Relaxed structures from a DFT study of these cases:
- a Se vacancy with added 2 F near the interface of amorphous Al2O3 on monolayer WSe2
- a Se vacancy near the interface of amorphous Al2O3 on monolayer WSe2

They can include metastable forms and reference structures, such as a clean host or a free molecule. Learned potentials proposed many of the starting structures, and made any amorphous part.

A periodic cell (Al64F2H8O100Se31W16, charge -4), relaxed in r2SCAN+rVV10:
221
Lattice="13.1978 0 0 0 11.4296 0 0 0 19.3007" pbc="T T T"
Se 12.487 9.802 1.184
Se 9.005 4.121 1.302
Se 7.519 1.182 1.423
Se 10.834 1.208 1.431
Se 5.774 4.047 1.418
Se 2.507 4.063 1.426
Se 12.426 4.135 1.396
Se 4.149 6.917 1.41
Se 7.412 6.932 1.361
Se 0.878 6.953 1.441
Se 5.805 9.818 1.365
Se 9.12 9.775 1.401
Se 0.874 1.162 1.521
Se 4.159 1.198 1.459
Se 10.747 6.996 1.459
Se 2.509 9.774 1.472
W 10.655 3.231 2.905
W 7.49 3.146 3.048
W 9.017 5.95 3.029
W 7.386 8.804 3.042
W 12.407 0.005 3.081
W 9.216 0.242 3.061
W 2.527 0.254 3.144
W 5.845 0.25 3.09
W 4.138 3.114 3.111
W 0.854 3.155 3.104
W 2.537 5.956 3.096
W 5.801 5.971 3.067
W 12.417 5.983 3.077
W 4.233 8.818 3.078
W 0.717 8.89 3.088
W 10.959 8.982 3.05
F 10.874 0.654 4.362
Se 0.774 1.201 4.742
Se 7.569 1.215 4.725
Se 12.284 4.013 4.691
Se 5.827 4.058 4.739
Se 9.121 4.066 4.706
Se 0.86 6.928 4.739
Se 7.448 6.92 4.731
Se 10.715 6.98 4.67
Se 2.512 9.728 4.731
Se 9.128 9.742 4.663
Se 4.197 1.205 4.779
Se 2.496 4.068 4.79
Se 4.178 6.914 4.753
Se 5.832 9.799 4.762
Se 12.448 9.757 4.964
F 10.173 2.002 6.231
H 1.71 10.655 6.904
H 1.279 7.398 6.992
H 9.469 6.077 7.351
H 7.364 8.783 7.438
Al 10.696 1.51 7.707
O 9.364 9.87 7.731
O 12.278 0.635 7.839
O 6.769 9.456 7.803
O 1.434 10.481 7.816
O 9.402 5.346 7.973
O 1.232 7.462 7.973
O 1.403 2.322 8.053
O 4.15 7.43 8.127
O 6.785 5.968 8.184
O 12.073 8.845 8.207
O 6.997 3.284 8.349
O 11.519 3.012 8.407
O 12.04 5.785 8.432
Al 8.099 10.819 8.431
O 6.775 0.598 8.507
O 9.257 0.959 8.518
O 4.287 1.853 8.451
Al 5.242 8.857 8.502
Al 12.886 10.465 8.536
Al 13.022 2.101 8.6
O 4.286 4.668 8.591
Al 5.311 3.263 8.742
Al 12.755 7.284 8.696
O 4.232 10.291 8.651
Al 7.886 4.818 8.83
Al 10.81 4.636 8.895
Al 5.295 6.235 8.917
Al 10.502 9.411 8.893
Al 5.129 0.37 9.022
Al 2.64 7.255 9.017
Al 2.633 1.955 9.146
Al 8.06 2.076 9.117
Al 2.399 10.241 9.344
O 9.222 3.564 9.535
O 5.865 7.929 9.833
O 11.444 10.697 9.761
O 2.229 5.81 9.919
O 9.896 8.221 10.002
O 0.699 9.989 9.976
O 2.651 0.417 10.072
O 2.841 8.605 10.188
O 8.258 10.405 10.209
Al 3.528 4.57 10.262
O 13.051 1.691 10.361
O 2.442 3.121 10.501
O 13.122 7.356 10.488
O 5.238 3.309 10.573
O 7.549 4.926 10.695
O 10.564 5.395 10.7
O 4.871 5.841 10.692
O 5.089 0.543 10.768
O 7.708 1.707 10.796
Al 11.85 0.464 11.006
Al 0.888 5.939 11.143
Al 8.528 8.883 11.151
Al 9.154 4.28 11.255
O 13.186 4.386 11.301
Al 10.724 7.231 11.328
Al 13.111 9.259 11.399
Al 8.506 0.207 11.509
Al 5.698 7.546 11.509
Al 0.848 2.736 11.572
Al 5.988 4.644 11.63
Al 3.508 0.506 11.697
O 10.243 0.803 11.709
Al 6.088 1.728 11.663
O 9.071 7.376 12.014
Al 2.943 8.595 11.979
O 11.481 8.82 11.996
O 6.86 8.794 12.05
O 10.404 3.345 12.171
Al 11.636 4.647 12.206
O 12.749 10.915 12.2
O 3.611 10.247 12.414
O 1.91 6.131 12.514
O 1.268 8.809 12.538
O 1.934 0.876 12.629
O 4.31 7.689 12.634
O 8.993 9.988 12.576
O 7.011 0.303 12.652
O 6.573 3.221 12.717
O 6.385 6.256 12.676
O 11.615 6.395 12.689
O 4.344 1.783 12.834
O 12.733 1.981 12.918
O 1.809 3.352 13.059
O 4.454 4.679 13.051
Al 10.543 1.822 13.246
O 8.707 5.013 13.153
Al 8.057 6.651 13.165
Al 10.666 9.837 13.257
Al 0.367 0.441 13.505
Al 7.298 9.563 13.628
Al 2.523 5.001 13.717
O 8.694 2.097 13.77
Al 4.91 6.367 13.814
O 12.126 4.284 13.877
Al 2.751 1.869 13.951
Al 5.2 3.145 13.966
Al 8.005 3.709 14.071
O 10.786 11.397 14.106
Al 7.507 0.894 14.231
Al 3.915 10.265 14.154
Al 0.344 3.315 14.257
Al 11.719 6.968 14.335
Al 1.121 8.876 14.287
O 7.831 7.919 14.385
O 10.826 8.552 14.528
O 5.541 9.839 14.65
O 0.455 10.459 14.725
O 3.458 6.091 14.838
O 3.358 0.348 14.911
O 1.048 1.771 14.946
O 6.496 4.225 14.921
O 0.129 7.567 14.949
O 2.829 9.001 14.853
O 7.893 10.734 14.854
O 6.133 1.715 14.992
O 10.912 2.236 14.984
O 3.672 3.097 14.987
O 1.304 4.709 14.991
Al 11.151 3.972 15.354
O 10.957 5.851 15.498
O 5.735 6.873 15.461
Al 10.635 0.584 15.789
O 9.219 4.057 15.794
Al 7.466 7.546 16.114
O 12.692 3.495 16.248
Al 4.294 6.327 16.349
Al 10.498 8.844 16.273
O 8.866 1.114 16.358
Al 5.722 10.046 16.437
O 12.262 0.482 16.545
Al 6.516 4.598 16.628
O 9.309 7.626 16.638
O 9.902 10.417 16.63
Al 0.175 10.508 16.579
Al 8.195 10.81 16.608
Al 3.193 0.399 16.684
Al 0.382 1.826 16.734
Al 3.537 3.345 16.736
Al 0.794 4.664 16.654
Al 9.527 5.854 16.669
Al 2.979 8.864 16.681
Al 6.031 1.66 16.761
Al 0.157 7.709 16.797
O 7.659 5.889 16.873
O 12.115 8.965 16.942
O 7.121 9.113 16.864
Al 8.874 2.728 16.994
O 4.73 4.693 17.016
O 1.299 9.08 16.997
O 4.035 10.268 16.991
O 6.547 0.047 17.122
O 1.505 0.364 17.125
O 4.285 1.765 17.197
O 7.083 3.015 17.305
O 1.877 3.352 17.254
O 0.478 6.163 17.399
O 3.678 7.503 17.372
O 10.263 2.741 18.017
O 10.348 5.277 18.075
H 11.788 2.222 18.29
H 10.431 3.683 18.286
O 12.784 2.097 18.401
H 10.563 5.875 18.806
H 13.074 2.819 18.989

A periodic cell (Al64F2H8O100Se31W16, charge -4), relaxed in r2SCAN+rVV10:
221
Lattice="13.1978 0 0 0 11.4296 0 0 0 19.3007" pbc="T T T"
Se 12.449 9.407 1.187
Se 8.994 3.803 1.334
Se 10.816 0.845 1.358
Se 7.453 0.879 1.447
Se 2.462 3.749 1.436
Se 9.056 9.443 1.42
Se 5.758 9.465 1.411
Se 0.855 0.859 1.492
Se 4.123 0.865 1.467
Se 5.726 3.718 1.471
Se 0.795 6.582 1.526
Se 4.093 6.57 1.463
Se 7.381 6.586 1.452
Se 2.463 9.421 1.478
Se 12.287 3.733 1.576
Se 10.686 6.657 1.579
W 10.428 2.759 3.033
W 12.429 11.079 3.027
W 9.179 11.364 3.04
W 0.878 2.808 3.146
W 4.059 2.778 3.141
W 7.472 2.856 3.102
W 5.742 5.633 3.128
W 8.976 5.561 3.135
W 4.162 8.479 3.115
W 7.351 8.489 3.094
W 0.682 8.564 3.128
W 10.889 8.704 3.088
W 2.483 11.34 3.137
W 5.784 11.339 3.112
W 2.477 5.601 3.155
W 12.34 5.644 3.184
F 10.916 0.675 4.15
Se 0.755 0.847 4.731
Se 7.513 0.879 4.731
Se 12.218 3.616 4.716
Se 10.655 6.687 4.742
Se 9.081 9.476 4.714
Se 4.141 0.858 4.796
Se 5.758 3.708 4.782
Se 0.807 6.61 4.8
Se 4.116 6.584 4.802
Se 7.389 6.604 4.784
Se 2.466 9.41 4.77
Se 5.768 9.464 4.794
Se 2.463 3.733 4.867
Se 9.03 3.725 4.882
Se 12.376 9.491 4.98
F 10.156 1.457 6.195
H 1.343 7.484 7
H 1.65 10.958 7.008
H 9.51 6.15 7.303
H 7.454 8.666 7.521
Al 10.46 0.579 7.552
O 9.678 10.335 7.748
O 12.227 0.587 7.807
O 6.951 9.44 7.82
O 1.436 10.562 7.863
O 1.324 2.238 7.97
O 9.427 5.45 7.958
O 1.296 7.601 7.972
O 4.205 7.51 8.114
O 6.83 6.108 8.161
O 12.115 9.004 8.322
O 6.627 0.538 8.405
O 4.245 1.939 8.436
O 11.648 3.299 8.446
O 7.038 3.385 8.375
O 12 6.048 8.395
Al 8.044 10.949 8.447
Al 12.886 2.159 8.49
Al 5.321 8.937 8.473
O 9.145 1.067 8.578
O 4.352 4.737 8.554
O 4.229 10.311 8.634
Al 5.338 3.299 8.714
Al 12.83 7.446 8.715
Al 12.947 10.592 8.67
Al 7.917 4.957 8.823
Al 10.888 4.786 8.852
Al 5.33 6.306 8.899
Al 5.043 0.431 9.017
Al 2.7 7.327 9.013
Al 10.574 9.561 9.043
Al 2.559 2.007 9.085
Al 8.21 2.333 9.198
Al 2.436 10.284 9.357
O 9.254 3.735 9.582
O 5.905 8.022 9.831
O 2.276 5.858 9.874
O 9.816 8.304 9.941
O 11.486 10.857 9.879
O 2.687 0.479 10.04
O 0.76 10.073 10.068
Al 3.568 4.611 10.211
O 2.876 8.654 10.205
O 8.284 10.476 10.175
O 13.113 1.726 10.283
O 2.428 3.189 10.444
O 0.053 7.448 10.489
O 5.226 3.391 10.557
O 7.546 5.047 10.694
O 10.594 5.524 10.69
O 4.883 5.925 10.671
O 5.076 0.617 10.77
O 7.68 1.777 10.762
Al 0.952 5.995 11.11
Al 8.507 8.963 11.139
Al 11.911 0.66 11.156
Al 9.173 4.449 11.276
O 0.012 4.468 11.273
Al 10.682 7.282 11.307
Al 13.13 9.256 11.412
Al 8.517 0.293 11.482
Al 0.846 2.809 11.494
Al 5.702 7.641 11.5
Al 6.083 1.809 11.631
Al 5.99 4.734 11.615
Al 3.487 0.587 11.681
O 10.207 0.909 11.711
O 11.459 8.827 11.883
O 9.039 7.444 11.976
Al 2.945 8.663 11.992
O 6.859 8.898 12.046
O 10.392 3.477 12.184
Al 11.672 4.728 12.18
O 12.638 10.847 12.313
O 3.583 10.336 12.42
O 1.958 6.2 12.489
O 9.032 10.068 12.539
O 7.026 0.381 12.635
O 1.869 0.964 12.593
O 4.328 7.785 12.639
O 1.279 8.86 12.574
O 12.534 1.859 12.713
O 6.558 3.299 12.697
O 6.383 6.349 12.671
O 11.615 6.461 12.695
O 4.3 1.87 12.821
O 4.452 4.768 13.05
O 1.76 3.437 13.055
Al 10.558 1.919 13.234
O 8.696 5.122 13.152
Al 8.046 6.755 13.162
Al 10.777 9.982 13.151
Al 0.306 0.504 13.514
Al 7.334 9.678 13.603
Al 2.585 5.098 13.704
O 8.695 2.201 13.773
O 12.182 4.29 13.834
Al 4.936 6.474 13.814
Al 2.723 1.946 13.912
Al 5.192 3.223 13.951
O 10.764 0.064 14.11
Al 8.01 3.805 14.061
Al 7.512 0.993 14.211
Al 3.912 10.36 14.155
Al 11.741 7.081 14.316
Al 1.141 8.965 14.314
Al 0.436 3.518 14.356
O 7.846 8.032 14.367
O 10.889 8.681 14.462
O 5.541 9.95 14.647
O 0.475 10.546 14.747
O 3.494 6.203 14.834
O 7.9 10.837 14.842
O 3.327 0.448 14.896
O 0.956 1.862 14.88
O 6.497 4.315 14.904
O 2.843 9.094 14.877
O 6.126 1.803 14.974
O 10.927 2.328 14.988
O 3.646 3.186 14.964
O 1.379 4.87 15.028
O 0.151 7.649 14.966
Al 11.175 4.056 15.32
O 11 5.924 15.462
O 5.765 6.979 15.456
Al 10.628 0.675 15.781
O 9.238 4.155 15.771
Al 7.492 7.649 16.094
O 12.745 3.618 16.225
Al 10.517 8.96 16.204
Al 4.324 6.436 16.347
O 8.868 1.208 16.353
Al 5.732 10.141 16.427
O 12.257 0.566 16.543
Al 6.541 4.697 16.609
Al 9.553 5.941 16.631
O 9.35 7.716 16.571
O 9.904 10.508 16.624
Al 0.177 10.598 16.579
Al 8.201 10.906 16.595
Al 3.204 0.505 16.673
Al 6.053 1.757 16.747
Al 0.358 1.905 16.712
Al 3.562 3.448 16.72
Al 0.836 4.787 16.697
Al 2.99 8.966 16.704
O 7.685 5.99 16.848
Al 0.161 7.813 16.81
O 12.121 9.074 16.915
O 7.139 9.211 16.853
Al 8.905 2.825 16.976
O 4.756 4.793 16.999
O 1.309 9.179 17.022
O 4.045 10.377 16.991
O 6.556 0.142 17.114
O 1.51 0.48 17.093
O 4.304 1.868 17.179
O 7.109 3.114 17.286
O 1.911 3.465 17.252
O 0.482 6.276 17.435
O 3.706 7.604 17.381
O 10.312 2.803 17.982
O 10.33 5.337 18.048
H 11.816 2.286 18.301
H 10.472 3.747 18.253
O 12.817 2.165 18.389
H 10.497 5.884 18.832
H 13.105 2.836 19.037

A periodic cell (Al64F2H8O100Se31W16, charge -3, net moment 1 μB), relaxed in r2SCAN+rVV10:
221
Lattice="13.1978 0 0 0 11.4296 0 0 0 19.3007" pbc="T T T"
Se 8.131 3.685 1.337
Se 11.512 9.303 1.291
Se 3.205 0.806 1.439
Se 6.47 0.826 1.407
Se 9.859 0.803 1.433
Se 13.181 0.77 1.426
Se 4.842 9.38 1.433
Se 8.131 9.417 1.407
Se 1.545 3.685 1.478
Se 4.833 3.669 1.462
Se 3.179 6.504 1.458
Se 6.487 6.538 1.463
Se 13.063 6.473 1.472
Se 1.554 9.338 1.467
Se 11.398 3.641 1.551
Se 9.742 6.557 1.569
W 11.56 11.143 2.959
W 8.125 11.336 3.04
W 3.175 2.703 3.129
W 9.602 2.733 3.101
W 13.125 2.671 3.131
W 6.555 2.751 3.097
W 8.075 5.46 3.138
W 1.529 5.571 3.148
W 4.832 5.579 3.126
W 3.225 8.402 3.119
W 13.039 8.389 3.109
W 6.492 8.47 3.105
W 9.874 8.583 3.08
W 1.58 11.27 3.109
W 4.837 11.281 3.104
W 11.438 5.557 3.167
F 9.337 1.021 4.302
Se 13.063 0.745 4.719
Se 6.497 0.822 4.747
Se 9.742 6.597 4.733
Se 8.178 9.462 4.734
Se 3.204 0.799 4.795
Se 11.38 3.592 4.759
Se 1.534 3.658 4.814
Se 4.855 3.652 4.773
Se 3.195 6.511 4.806
Se 13.064 6.514 4.824
Se 6.487 6.556 4.776
Se 1.537 9.335 4.752
Se 4.858 9.392 4.79
Se 11.451 9.453 4.813
Se 8.113 3.651 4.901
F 10.66 1.32 6.127
H 1.617 8.123 7.118
H 1.929 11.131 7.148
H 9.734 6.111 7.278
Al 10.739 0.538 7.565
H 7.672 8.625 7.572
O 9.924 10.313 7.746
O 7.17 9.424 7.804
O 12.496 0.577 7.875
O 9.676 5.412 7.938
O 1.701 10.55 7.886
O 1.586 2.18 7.966
O 1.55 7.662 7.971
O 4.458 7.51 8.102
O 7.091 6.113 8.156
O 12.382 9.022 8.302
O 6.862 0.508 8.396
O 4.499 1.932 8.44
O 11.931 3.314 8.437
O 7.29 3.381 8.377
O 12.237 6.067 8.379
Al 8.287 10.938 8.437
O 9.368 1.087 8.471
Al 13.151 2.155 8.518
O 4.612 4.733 8.549
Al 5.555 8.939 8.487
Al 5.593 3.292 8.731
Al 13.079 7.455 8.711
O 4.465 10.31 8.655
Al 0.011 10.594 8.723
Al 8.169 4.954 8.825
Al 11.146 4.79 8.851
Al 5.588 6.308 8.9
Al 5.29 0.425 9.034
Al 2.954 7.342 9.005
Al 10.831 9.552 9.045
Al 2.819 2.006 9.098
Al 8.479 2.338 9.191
Al 2.693 10.283 9.406
O 9.52 3.729 9.588
O 2.498 5.866 9.828
O 6.153 8.014 9.831
O 10.081 8.294 9.94
O 11.731 10.84 9.908
O 2.939 0.487 10.062
O 1.017 10.069 10.106
Al 3.801 4.632 10.193
O 3.135 8.644 10.226
O 8.562 10.481 10.164
O 0.173 1.729 10.302
O 2.676 3.205 10.437
O 0.282 7.448 10.49
O 5.489 3.381 10.562
O 7.943 1.763 10.742
O 7.798 5.046 10.687
O 10.853 5.528 10.69
O 5.116 5.921 10.666
O 5.33 0.616 10.783
Al 1.201 6.003 11.096
Al 8.777 8.971 11.142
Al 12.163 0.666 11.179
O 0.27 4.476 11.275
Al 9.428 4.457 11.279
Al 10.945 7.286 11.313
Al 0.177 9.256 11.441
Al 8.776 0.292 11.486
Al 1.106 2.814 11.509
Al 5.96 7.664 11.508
Al 6.347 1.818 11.619
Al 6.236 4.739 11.611
Al 3.74 0.593 11.7
O 10.459 0.919 11.719
O 11.706 8.832 11.902
O 9.301 7.454 11.979
Al 3.186 8.636 12.017
O 7.122 8.917 12.038
O 10.644 3.485 12.19
Al 11.925 4.737 12.176
O 12.883 10.85 12.339
O 2.249 6.225 12.448
O 3.812 10.337 12.429
O 9.291 10.082 12.541
O 7.283 0.391 12.63
O 2.109 0.992 12.599
O 1.519 8.857 12.598
O 12.773 1.863 12.72
O 6.818 3.302 12.693
O 6.644 6.36 12.659
O 11.872 6.469 12.703
O 4.597 7.798 12.654
O 4.544 1.88 12.829
O 4.715 4.778 13.05
O 2.017 3.463 13.059
O 8.951 5.133 13.143
Al 10.813 1.932 13.245
Al 8.304 6.767 13.161
Al 11.037 10.001 13.164
Al 0.552 0.527 13.529
Al 7.594 9.694 13.6
Al 2.851 5.127 13.69
O 8.95 2.213 13.785
O 12.437 4.3 13.824
Al 5.21 6.48 13.818
Al 2.973 1.968 13.92
Al 5.445 3.232 13.947
Al 8.26 3.818 14.048
O 11.018 0.082 14.129
Al 7.759 1.007 14.204
Al 4.157 10.378 14.159
Al 11.998 7.102 14.321
Al 1.386 8.996 14.335
Al 0.698 3.558 14.365
O 8.098 8.046 14.364
O 11.154 8.705 14.479
O 5.789 9.974 14.649
O 3.759 6.226 14.83
O 0.724 10.58 14.772
O 8.155 10.857 14.842
O 3.563 0.464 14.904
O 1.203 1.895 14.89
O 6.751 4.337 14.891
O 3.092 9.112 14.887
O 6.374 1.817 14.969
O 11.183 2.348 15.005
O 3.903 3.204 14.968
O 1.639 4.921 15.014
O 0.402 7.677 14.988
Al 11.43 4.081 15.305
O 11.265 5.944 15.472
O 6.032 6.985 15.463
Al 10.88 0.698 15.798
O 9.495 4.186 15.763
Al 7.749 7.671 16.096
O 13.012 3.671 16.202
Al 10.78 8.983 16.219
Al 4.58 6.462 16.347
O 9.132 1.228 16.374
Al 5.983 10.167 16.426
O 12.503 0.608 16.59
Al 6.794 4.73 16.593
Al 9.815 5.968 16.628
O 9.604 7.742 16.57
O 10.157 10.527 16.644
Al 0.432 10.639 16.599
Al 8.456 10.927 16.592
Al 3.446 0.535 16.68
Al 6.299 1.777 16.74
Al 0.594 1.954 16.716
Al 3.825 3.478 16.721
Al 1.109 4.839 16.687
Al 3.248 8.991 16.707
Al 0.422 7.848 16.826
O 7.948 6.011 16.864
O 7.386 9.232 16.855
Al 9.145 2.855 16.96
O 5.015 4.821 17.001
O 12.381 9.107 16.95
O 1.569 9.221 17.039
O 4.295 10.408 17.001
O 6.813 0.165 17.115
O 1.752 0.533 17.124
O 4.554 1.89 17.188
O 7.349 3.139 17.266
O 2.18 3.525 17.262
O 3.974 7.635 17.386
O 0.785 6.32 17.457
O 10.506 2.896 18.024
O 10.621 5.432 18.067
H 12.048 2.513 18.315
H 10.649 3.855 18.264
O 13.049 2.367 18.371
H 10.43 5.889 18.899
H 0.251 2.989 19.002

A periodic cell (Al64F2H8O100Se31W16, charge -3, net moment 1 μB), relaxed in r2SCAN+rVV10:
221
Lattice="13.1978 0 0 0 11.4296 0 0 0 19.3007" pbc="T T T"
Se 7.631 1.287 1.206
Se 10.985 1.251 1.444
Se 2.741 4.143 1.441
Se 9.255 4.198 1.386
Se 12.659 4.181 1.401
Se 1.129 7.007 1.437
Se 4.411 7.011 1.407
Se 11.022 7.026 1.389
Se 7.702 7.056 1.363
Se 12.719 9.849 1.379
Se 2.777 9.877 1.427
Se 6.062 9.903 1.399
Se 9.396 9.949 1.411
Se 1.139 1.257 1.46
Se 4.394 1.306 1.454
Se 6.058 4.157 1.452
W 9.155 0.55 3.018
W 10.932 3.249 2.957
W 9.328 6.12 3.044
W 7.723 8.939 3.032
W 2.757 0.336 3.126
W 12.691 0.252 3.074
W 6.137 0.423 3.079
W 7.715 3.04 3.06
W 1.079 3.182 3.108
W 4.387 3.211 3.106
W 2.779 6.05 3.097
W 6.075 6.12 3.074
W 12.643 6.054 3.08
W 1.131 8.915 3.092
W 4.415 8.915 3.075
W 11.095 8.905 3.051
F 11.085 0.774 4.263
Se 9.39 9.986 4.614
Se 12.543 4.083 4.718
Se 6.099 4.158 4.712
Se 9.326 4.161 4.68
Se 1.108 6.989 4.739
Se 10.99 7.021 4.737
Se 7.726 7.069 4.737
Se 6.09 9.901 4.699
Se 1.055 1.278 4.778
Se 4.431 1.304 4.763
Se 2.735 4.145 4.775
Se 4.433 7.016 4.757
Se 2.792 9.849 4.766
Se 12.68 9.834 4.768
Se 7.686 1.309 4.908
F 10.22 1.983 6.177
H 1.24 7.404 7.016
H 1.63 10.857 6.969
H 9.372 6.107 7.415
H 7.274 8.733 7.476
Al 10.637 1.502 7.693
O 9.267 9.82 7.719
O 12.217 0.619 7.827
O 6.67 9.421 7.8
O 1.355 10.477 7.812
O 9.319 5.334 7.983
O 1.158 7.457 7.992
O 1.336 2.29 8.054
O 4.065 7.399 8.133
O 6.704 5.943 8.179
O 11.997 8.84 8.174
O 6.918 3.258 8.348
O 11.453 3 8.405
O 11.953 5.782 8.411
Al 8.016 10.789 8.421
O 6.696 0.567 8.507
O 9.178 0.944 8.46
O 4.21 1.823 8.456
Al 5.152 8.828 8.519
Al 12.807 10.454 8.544
Al 12.953 2.085 8.608
O 4.209 4.637 8.599
O 4.146 10.267 8.65
Al 12.672 7.277 8.695
Al 5.236 3.232 8.755
Al 7.804 4.793 8.835
Al 10.736 4.624 8.897
Al 5.217 6.206 8.923
Al 10.421 9.393 8.881
Al 5.053 0.342 9.028
Al 2.563 7.232 9.038
Al 7.989 2.05 9.106
Al 2.56 1.931 9.159
Al 2.321 10.219 9.35
O 9.149 3.537 9.527
O 11.364 10.683 9.748
O 5.783 7.896 9.84
O 2.148 5.785 9.931
O 9.839 8.195 9.997
O 0.621 9.944 9.965
O 2.572 0.392 10.083
O 2.773 8.584 10.198
O 8.2 10.379 10.2
Al 3.449 4.547 10.271
O 12.977 1.667 10.363
O 2.366 3.097 10.51
O 13.033 7.33 10.489
O 5.17 3.274 10.581
O 7.476 4.899 10.695
O 10.497 5.367 10.698
O 4.795 5.809 10.698
O 5.014 0.514 10.772
O 7.641 1.677 10.786
Al 11.775 0.44 11.007
Al 8.465 8.856 11.149
Al 9.085 4.25 11.25
Al 0.807 5.916 11.156
O 13.114 4.358 11.308
Al 10.664 7.205 11.325
Al 13.04 9.231 11.402
Al 8.435 0.18 11.508
Al 5.628 7.517 11.519
Al 0.776 2.71 11.582
Al 5.915 4.616 11.635
Al 3.437 0.48 11.706
O 10.171 0.775 11.712
Al 6.021 1.702 11.658
O 9.008 7.349 12.011
Al 2.877 8.567 11.988
O 6.795 8.763 12.049
O 11.411 8.798 12
O 10.333 3.314 12.168
Al 11.564 4.617 12.211
O 12.687 10.892 12.189
O 3.537 10.22 12.42
O 1.834 6.11 12.525
O 1.197 8.78 12.537
O 6.941 0.282 12.647
O 1.862 0.856 12.636
O 4.243 7.66 12.646
O 8.921 9.96 12.576
O 6.506 3.193 12.719
O 6.318 6.226 12.682
O 11.553 6.368 12.688
O 4.27 1.758 12.841
O 12.664 1.955 12.922
O 1.737 3.333 13.071
O 4.386 4.651 13.056
Al 10.472 1.796 13.249
O 8.642 4.982 13.151
Al 7.994 6.622 13.163
Al 10.591 9.807 13.26
Al 0.294 0.413 13.499
Al 7.231 9.525 13.631
Al 2.45 4.98 13.728
O 8.624 2.069 13.774
Al 4.848 6.334 13.825
O 12.05 4.254 13.885
Al 2.682 1.845 13.958
Al 5.127 3.116 13.969
Al 7.922 3.677 14.052
O 10.722 11.367 14.106
Al 7.434 0.866 14.229
Al 3.845 10.235 14.157
Al 0.273 3.294 14.261
Al 11.652 6.94 14.334
Al 1.052 8.848 14.284
O 7.763 7.882 14.391
O 10.762 8.524 14.532
O 5.47 9.801 14.65
O 0.385 10.43 14.724
O 3.397 6.06 14.849
O 3.287 0.317 14.915
O 6.429 4.205 14.921
O 2.755 8.971 14.857
O 7.818 10.704 14.851
O 6.06 1.69 14.992
O 0.976 1.752 14.958
O 10.845 2.205 14.991
O 3.6 3.072 14.996
O 1.224 4.697 15.005
O 0.064 7.54 14.957
Al 11.074 3.944 15.361
O 10.9 5.83 15.506
O 5.677 6.834 15.49
Al 10.561 0.552 15.788
O 9.162 4.032 15.812
Al 7.409 7.51 16.127
O 12.616 3.465 16.27
Al 10.427 8.818 16.274
O 8.796 1.082 16.354
Al 4.226 6.29 16.364
Al 5.655 10.013 16.432
O 12.187 0.448 16.555
Al 6.455 4.574 16.629
O 9.247 7.596 16.642
O 9.829 10.388 16.633
Al 0.105 10.477 16.57
Al 8.122 10.782 16.605
Al 3.123 0.365 16.683
Al 0.297 1.788 16.724
Al 3.468 3.322 16.746
Al 0.712 4.643 16.666
Al 9.48 5.825 16.686
Al 2.905 8.826 16.68
Al 5.957 1.632 16.76
Al 0.076 7.686 16.795
O 7.614 5.851 16.911
O 7.054 9.082 16.87
Al 8.8 2.692 16.99
O 4.671 4.66 17.032
O 12.043 8.947 16.956
O 1.227 9.047 17.013
O 3.966 10.227 16.995
O 6.472 0.017 17.117
O 1.432 0.333 17.128
O 4.207 1.733 17.203
O 7.011 2.985 17.301
O 1.817 3.367 17.286
O 0.277 6.121 17.427
O 3.564 7.448 17.383
O 10.156 2.705 18.059
O 10.361 5.281 18.09
H 11.231 5.672 18.233
H 11.744 2.17 18.325
H 10.355 3.646 18.3
O 12.738 2.057 18.416
H 13.04 2.804 18.966
